DFT results

Q: What does r2SCAN ΔSCF give for an oxygen divacancy in ordered Hf$_{0.5}$Zr$_{0.5}$O$_{2}$ (Pc, no. 7) (polar orthorhombic phase, Hf and Zr in alternate (001) planes, charge 0, on the O site with 2 Hf at 2.12 to 2.24 Å and 2 Zr at 2.15 to 2.26 Å, atom: O with 2 Hf at 2.10 to 2.17 Å and 2 Zr at 2.16 to 2.33 Å, 2.4 Å from the defect) (remark: such values missed their lab check)?
A: The core-level O 1s binding-energy shift (relative to the same site in the perfect crystal) is 0.09 eV, the core-level O 1s binding-energy shift (relative to the mean over O's sites in the perfect crystal) is 0.31 eV, the initial-state part of the O 1s shift (relative to the same site in the perfect crystal) is 0.19 eV and the final-state (screening) part of the O 1s shift (relative to the same site in the perfect crystal) is -0.10 eV.

Q: What does PBEsol give for Mn-substituted polar orthorhombic Hf$_{0.5}$Zr$_{0.5}$O$_{2}$ with Mn on 3.12% of cation sites and 1.56% of the O sites vacant to compensate it (stress-free, one quasi-random Zr16Hf15MnO63 cell)?
A: The mean static permittivity (at fixed strain) is 24.3, the static permittivity along the long axis a (at fixed strain) is 21.2, the static permittivity along b (at fixed strain) is 26.1 and the static permittivity along the polar axis c (at fixed strain) is 25.5.

Task: estimate the HSE06//r2SCAN+rVV10 result for initially clean rutile TiO$_{2}$(110) with 0.9 O atoms per nm² each replaced by 2 F atoms (1.15 nm² cell) (remark: a rebuilt layer, which a real surface needn't reach; sensitive to the slab's thickness).
Answer: highest occupied level of the slab's upper half (relative to vacuum) -8.97 eV and lowest unoccupied level of the slab's upper half (relative to vacuum) -5.11 eV

Q: What does B3LYP-D4/C-PCM give for the first intermediate in the aqueous cleavage of the Si-O bond of Si(OH)3-OGa(OH)2(H2O) (a cluster model of a silicate of Ga) by acid hydrolysis with H3O⁺ (3 further explicit waters, etchant at 1 mol/L, associative path; at this point: adduct)?
A: The Si-O distance (bond to the leaving group) is 1.764 Å.

Task: estimate the r2SCAN+rVV10 result for Bi_Pb at the 180° domain wall parallel to (100) in the tetragonal phase of PbTiO$_{3}$ (with a and b clamped to SrTiO3, charge +1, defect at (0, 0, 0) of the non-polar parent's cell, one defect per 65 Å² of wall, wall moving held flat) (remark: not checked against measurements; uncorrected for its images' field, which can attract the wall).
Answer: barrier for the wall to step through the defect (easier direction) 0.205 eV and barrier for the wall to step through the defect (harder direction) 0.469 eV

Task: estimate the ωB97M-V/SMD//B3LYP-D4 with no outer waters result for the complex formation equilibrium [Au(H$_{2}$O)$_{4}$]³⁺ + C$_{2}$O$_{4}$²⁻ ⇄ [Au(C$_{2}$O$_{4}$)(H$_{2}$O)$_{2}$]⁺ + 2 H$_{2}$O in aqueous medium (ligand, in any protonation state: oxalate) (remark: this method missed its lab check; the method's mean absolute error on like measurements is 8.1 log units).
Answer: log10 of the binding constant at 25 °C 40.2 and standard Gibbs energy of reaction at 25 °C -229.4 kJ/mol

Q: What does r2SCAN+rVV10 give for monoclinic (P21/c) HfO2 with Nd on 6.25% of the cation sites and compensating vacancies on 1.56% of the O sites (clamped to the polar phase's (001) plane at +2% biaxial strain, in its own lowest orientation, one quasi-random Hf30Nd2O63 cell)?
A: The density is 9.867 g/cm³ and the effective polar phonon frequency is 333 cm-1.

Q: What does harmonic transition-state theory on RPBE//rev-vdW-DF2 give for SiH$_{3}$N(C(CH$_{3}$)(NCH(CH$_{3}$)$_{2}$))(CH(CH$_{3}$)$_{2}$)* dissociation on Si-terminated CoSi$_{2}$(111) (forming SiH$_{2}$N(C(CH$_{3}$)(NCH(CH$_{3}$)$_{2}$))(CH(CH$_{3}$)$_{2}$)* + H*)?
A: The log10 of the backward rate constant in s⁻¹ (300 °C, per site at unit coverages) is -4.7 and the log10 of the reaction probability per collision from the gas (300 °C) is -19.9.

Task: estimate the r2SCAN+rVV10 result for one Ru atom on suspended single-layer h-BN with a double vacancy (at the transition state for passing through) (remark: the saddle is unconfirmed).
Answer: distance from the sheet's mid-plane 0.31 Å, Bader charge of Ru 0.66 e, Hirshfeld moment of Ru 1.54 μB, net spin moment 2 μB, shortest Ru-N distance 1.91 Å and shortest Ru-B distance 1.93 Å

Q: What does r2SCAN+rVV10 give for the reaction Mo(CO)6 → Mo(CO)5* + CO* at a full inhibitor layer of methanesulfonic acid (bound by MeSO3H → CH3SO3* + ½ H2; 5.9 per nm²), less one molecule per cell, on clean (110) facet of Mo (1.54 nm² cell) (remark: an unconfirmed saddle; the reference layer relaxed to a lower form)?
A: The reacting Mo-C distance at the transition state (shorter of two) is 3.14 Å and the reacting Mo-C distance at the transition state (longer of two) is 5.13 Å.

Q: What does PBE0-D3(BJ)//ωB97X-D3(BJ) give for the gas-phase dissociation PtMe3 → PtMe2 + CH3 (remark: not checked against measurements)?
A: The bond dissociation energy at 0 K is 1.31 eV.

Q: What does r²SCAN give for Zr4Al3 (P6/mmm)?
A: The lattice constant a is 5.4431 Å and the lattice constant c is 5.382 Å.
When it is measured, a = 5.433, c = 5.39 Å (Z).

Q: What does rev-vdW-DF2 give for CNH on the (111) surface of iridium?
A: The shortest bond from adsorbate C to surface Ir is 1.86 Å, the C-N bond length within the adsorbate is 1.19 Å and the N-H bond length within the adsorbate is 1.01 Å.

Task: estimate the ωB97X-D3(BJ) result for the exchange reaction MoO2F2(g) + AlCl3(g) → MoO2ClF(g) + AlCl2F(g).
Answer: Mo-Cl distance (new bond in the first product) 2.24 Å, Mo-Cl Mayer bond order (new bond in the first product) 0.99, Hirshfeld charge on the Mo in the first product 0.99 e, Al-F distance (new bond in the second product) 1.64 Å, Al-F Mayer bond order (new bond in the second product) 1.15 and Hirshfeld charge on the Al in the second product 0.64 e

Q: What does PBEsol (partly with r2SCAN force constants) + T-matrix and Boltzmann transport give for arsenic replacing gallium in α-Ga$_{2}$O$_{3}$ (neutral, 1e20 defects/cm³, averaged over directions) (remark: the same calculation in r2SCAN missed its lab check; may not be converged in the phonon mesh)?
A: The lattice thermal conductivity at 200 K is 23.0 W/(m K), the lattice thermal conductivity at 400 K is 10.3 W/(m K) and the lattice thermal conductivity at 600 K is 6.82 W/(m K).

Task: estimate the PBEsol ΔSCF on r2SCAN+rVV10 geometries result for a C atom (bonded to 3 H and Al) of intact adsorbed AlMe3 on clean, distorted cubic TaN(100) surface (coverage 0.65 per nm²) (remark: not checked against measurements; the thin slab distorts; the surface is metastable, as it has a lower form; the slab is probably too thin, so it may be 0.4 eV off).
Answer: core-level C 1s binding-energy shift (relative to C bonded to 3 H and Al in gaseous AlMe3, after adding the adsorbate-free surface's work function) -1.86 eV